GGA-PBEsol predicts that phosphorus incorporated on the carbon sublattice (site 1 of 3) in Ge<sub>2</sub>Si<sub>3</sub>C<sub>3</sub>Sn<sub>2</sub> (No. 156) (1 in 9) has a substitution energy E<sub>sub</sub> of -0.21 eV. PW91 predicts that indium incorporated on the zinc sublattice in ZnMgSiO<sub>4</sub> (No. 24) (1 in 4) (remark: doubtful: it includes the strain energy of another functional's geometry) has a substitution energy E<sub>sub</sub> of 1.91 eV. GGA-PBE predicts that hafnium incorporated on the niobium sublattice (site 1 of 2) in NbTaO<sub>5</sub> (No. 25) (1 in 4) (remark: doubtful) has a substitution energy E<sub>sub</sub> of -0.62 eV. PET-OMat-S (machine-learned potential) gives gallium incorporated on the indium sublattice (next to 1 As and 3 P) in In<sub>6</sub>P<sub>5</sub>As (No. 21) (1 in 12) a substitution energy E<sub>sub</sub> of -0.22 eV. PET-OMat-S (machine-learned potential) gives aluminum incorporated on the scandium sublattice in ordered Sc<sub>0.8</sub>In<sub>0.2</sub>N (No. 87) (1 in 12) a substitution energy E<sub>sub</sub> of 2.19 eV. LAK gives lithium incorporated on the magnesium sublattice in half-Heusler SnCuMg (1 in 8) (remark: doubtful: it includes the strain energy of another functional's geometry) a substitution energy E<sub>sub</sub> of 0.14 eV. GGA-PBE gives aluminum incorporated on the tin sublattice (site 1 of 3) in ordered Sn<sub>0.375</sub>Si<sub>0.625</sub> (No. 160) (1 in 12) a substitution energy E<sub>sub</sub> of 0.15 eV. GGA-PBEsol gives arsenic incorporated on the oxygen sublattice (next to 1 Hf and 2 Ru) in IrRu<sub>2</sub>HfO<sub>8</sub> (No. 71) (1 in 16) a substitution energy E<sub>sub</sub> of 5.11 eV.